## GaIn2O6Sc (R3), point defect v_In^0 (site 2 of 2), supercell of 40 atoms
PW91 results
cell spin magnetic moment: 3 Bohr magnetons
maximum spin magnetic moment on a single atom: 0.449 Bohr magnetons

## Pb2HfTiO6 (Pmm2), F substituting for O (site 5 of 5), 8.33% F
SCAN results
remark: doubtful
cell spin magnetic moment: 0.001 Bohr magnetons
maximum spin magnetic moment on a single atom: 0.004 Bohr magnetons

## Al2GaIn3N6 (P3m1), point defect Zn_In (site 3 of 3), substituted fraction x = 1/9
HSE06 results
remark: doubtful
cell spin magnetic moment: 0.111 Bohr magnetons
maximum spin magnetic moment on a single atom: 0.022 Bohr magnetons

## C2PbSi (P3m1), point defect v_Si^0 (site 2 of 3), supercell of 36 atoms
PBE results
remark: doubtful: the moment doesn't fit the electron count, so bands are partly filled on this k-mesh
cell spin magnetic moment: 0.682 Bohr magnetons
maximum spin magnetic moment on a single atom: 0.100 Bohr magnetons

## Ba2O9SrTi3 (Pmm2), point defect v_O^0 (site 5 of 6), supercell of 30 atoms
LDA results
remark: doubtful: the moment doesn't fit the electron count, so bands are partly filled on this k-mesh
cell spin magnetic moment: 1.177 Bohr magnetons
maximum spin magnetic moment on a single atom: 0.349 Bohr magnetons

## Si2SnGeO8 (Cmm2), neutral Si vacancy (site 2 of 2), 24-atom cell
AM05 results
remark: doubtful: the moment doesn't fit the electron count, so bands are partly filled on this k-mesh
cell spin magnetic moment: 3.829 Bohr magnetons
maximum spin magnetic moment on a single atom: 0.543 Bohr magnetons

## InPS4 (C2), point defect As_S (site 1 of 2), 12.5% As doping, +0.75% biaxial strain in the (100) plane
PBEsol results
cell spin magnetic moment: 1 Bohr magnetons
maximum spin magnetic moment on a single atom: 0.272 Bohr magnetons

## ordered Mg0.125Cd0.375Zn0.5O (P3m1), point defect Ni_Zn (site 2 of 2), doped with 12.5% nickel
PBE results
cell spin magnetic moment: 2.062 Bohr magnetons
maximum spin magnetic moment on a single atom: 1.611 Bohr magnetons

## Mg3Al2O6 (R3m), N substituting for O (site 1 of 6), 16.7% N
r2SCAN results
cell spin magnetic moment: 1 Bohr magnetons
maximum spin magnetic moment on a single atom: 0.693 Bohr magnetons

## CdMg3O6Zn2 (P3m1), point defect Ni_Zn (site 1 of 2), substituted fraction x = 1/6
PBEsol+U results
remark: doubtful: the moment doesn't fit the electron count, so bands are partly filled on this k-mesh
cell spin magnetic moment: 2.125 Bohr magnetons
maximum spin magnetic moment on a single atom: 1.711 Bohr magnetons

## GeSn5N8 (F-43m), Sb substituting for Sn (4-fold site), 20% Sb
r2SCAN+D3(BJ) results
remark: doubtful
cell spin magnetic moment: 0.190 Bohr magnetons
maximum spin magnetic moment on a single atom: 0.032 Bohr magnetons

## Br8CdLi3Na3 (C2/m), point defect v_Li^0 (site 2 of 2), supercell of 30 atoms
PBEsol+D3(BJ) results
cell spin magnetic moment: 0.999 Bohr magnetons
maximum spin magnetic moment on a single atom: 0.118 Bohr magnetons

## Al2NP (R3m), point defect v_N^0, supercell of 28 atoms
mBJ results
remark: doubtful
cell spin magnetic moment: 1 Bohr magnetons

## TlAlPAs (P3m1), neutral Tl vacancy, 36-atom cell
PBEsol results
remark: doubtful
cell spin magnetic moment: 0.071 Bohr magnetons
maximum spin magnetic moment on a single atom: 0.006 Bohr magnetons

## InO7ScSi2 (C2), point defect N_O (site 3 of 4), doped with 4.76% nitrogen
PBEsol results
cell spin magnetic moment: 1 Bohr magnetons
maximum spin magnetic moment on a single atom: 0.501 Bohr magnetons

## CuO6Pb2Te (I4/m), point defect P_O (1-fold site), substituted fraction x = 1/30
r2SCAN results
cell spin magnetic moment: 6 Bohr magnetons
maximum spin magnetic moment on a single atom: 0.635 Bohr magnetons